r2SCAN meta-GGA predicts that V₁₁Fe (Immm) has an average net Bader charge per V atom of 0.11 e and an average net Bader charge per Fe atom of -1.21 e.

r2SCAN+rVV10 predicts that GaZr₂Te₄ (P2/m) has a formation enthalpy of -0.81 eV per atom.

r2SCAN meta-GGA predicts that ScPd₄Au₄ (I4/mmm) has a dip position in the reflection spectrum of 450 nm and a reflectivity at the dip of 49 %.

r2SCAN meta-GGA gives Ca₃Ni₂Al₂ (Pbcm) a 3d-projected local density of states at the Fermi level per eV per calcium atom of 0.34, a 3d-projected local density of states at the Fermi level per eV per nickel atom of 0.45 and a 3p-projected local density of states at the Fermi level per eV per aluminum atom of 0.88.

r2SCAN meta-GGA predicts that CaIrPdSi2 (I-4m2) has an electronic DOS at the Fermi energy of 0.54 per eV per atom.

r2SCAN meta-GGA gives the 121Sb Mössbauer spectrum of half-Heusler HfCoSb an isomeric shift of Sb referred to InSb of 3.12 mm/s and a Sb quadrupole coupling constant of 0.00 mm/s.

r2SCAN+rVV10 gives Cs4PCl (R-3m) an energy separation between the two highest valence bands of 0.11 eV.

r2SCAN+U gives BaV₆O₁₁ (Cmcm) a hole effective mass along c of 3.9 mₑ, a mh* along b of 4.1 mₑ and a hole effective mass along a of 5.7 mₑ.